r2SCAN meta-GGA run on ordered La2Os2Al0.5Ga0.5 (No. 5) finished: average DOS within approximately ±0.2 eV of the Fermi level = 0.787 states/eV per atom
HISS run on Au1 Rh1 Sn1 Ti1 (No. 216) finished: average DOS within approximately ±0.2 eV of the Fermi level = 0.462 states/eV per atom, average v_F = 4.841 10⁵ m/s